Simulation summary

We ran PBEsol on r2SCAN geometries on substitutional Sc on the Si site at the (111) extrinsic stacking fault in cubic carborundum (F-43m) (defect charge of -1) (remark: not checked against measurements) and found that its dopant segregation energy at the site closest to the fault plane, taken from the side of the polar fault with the lower dopant energy, negative values meaning segregation is favored is -0.125 eV.

We ran r2SCAN on Zn on Al's site at the top of the slip by 1/6[11-2] on (111) in Al (Fm-3m) (remark: not checked against measurements) and found that its E_seg at the site nearest the fault plane, negative for binding is -0.017 eV and its change in fault energy per 1% of sites, estimated for a dilute random solid solution is -0.3 mJ/m².

We ran RPBE on r2SCAN geometries on Ti replacing W at the coherent twin interface with (112) twin plane in cubic wolfram (Im-3m) (remark: not checked against measurements) and found that its E_seg at the site nearest the fault plane, negative for binding is 0.115 eV.

When Zr on Al's site at the intrinsic stacking fault on (111) in AlP (F-43m) (charge +1) is calculated with HSE06 on r2SCAN geometries (VASP) (remark: not checked against measurements; uncertain by about 0.005 eV from the potential step across the fault), the dopant segregation energy at the site closest to the fault plane, taken from the side of the polar fault with the lower dopant energy, negative values meaning segregation is favored is -0.060 eV and the dopant segregation energy at the most favorable site near the fault, taken from the side of the polar fault with the lower dopant energy, negative values meaning segregation is favored is -0.061 eV.

When Ga substituting for Al at the (112) antiphase boundary in cubic nickel monoaluminide (Pm-3m) (fault vector 1/2[11-1]) is calculated with RPBE on r2SCAN geometries (remark: not checked against measurements), the E_seg at the site nearest the fault plane, negative for binding is -0.138 eV.

We ran RPBE on rescaled r2SCAN geometries (VASP) on Au-site Ca at the (111) ISF in cubic gold (Fm-3m) (remark: not checked against measurements) and found that its E_seg at the site nearest the fault plane, negative for binding is -0.043 eV.

We ran r2SCAN+rVV10 on rescaled rev-vdW-DF2 geometries on aluminum incorporated at one Sc lattice site 2.6 Å beneath the ScSi(010) surface (Sc-terminated) (axes c < a < b) (remark: the same calculation in rev-vdW-DF2 missed its lab check on pure metals; reference state: run without spin, though it may be magnetic) and found that its seg. energy (ref. like site at depth 4.8 Å, negative favors this site) is 0.05 eV.

When Ca on Zr's site at the I2 stacking fault on (0001) in Zr (P63/mmc) is calculated with r2SCAN (remark: not checked against measurements; the reference site may not be converged), the E_seg at the site nearest the fault plane, negative for binding is 0.018 eV and the segregation energy at the lowest-energy site near the fault (negative = bound) is -0.009 eV.